Simulation summary

## solid Ti(C5H4tBu)(C5H7N2)Cl2 (C5H7N2 has SMILES Cc1cc(C)[n-]n1), molecular crystal, space group P-1, 2 formula units per primitive cell
rev-vdW-DF2 results
shortest intermolecular d(Ti···C): 4.08 Å